First-principles data

formula  space group  method  elastic constant C$_{44}$ [GPa]  Poisson's ratio (Hill)  polycrystalline longitudinal sound velocity [km s⁻¹]  transverse acoustic velocity v$_T$ in polycrystalline form [km s⁻¹]  elastic Debye temperature θ$_D$ [K]
La4Co2Cu  R-3m  MACE-MPA-0 (machine-learned potential)  20.52  0.368  3.167  1.448  166.4